Calculated properties

Within r2SCAN+rVV10, Cr4GeTe8 (space group F-43m) is found to have an electrons per atom (filled shells, Cr 3d) of 4.9, a band centre from the Fermi level (filled shells, Cr 3d) of -2.12 eV, an electrons per atom (filled shells, Ge 4s) of 1.6, a band centre from the Fermi level (filled shells, Ge 4s) of -9.16 eV, an electrons per atom (filled shells, Ge 4p) of 2.4 and an electrons per atom (filled shells, Te 5s) of 1.8. Cu2ZnSiTe2S2 (space group C2) was studied in r²SCAN, where its gap slope with pressure equals 61.4 meV/GPa, its calculated gap slope with log volume equals -4.25 eV, its calculated least direct gap slope with log volume equals -4.25 eV and its hydrostatic bulk modulus equals 69.3 GPa.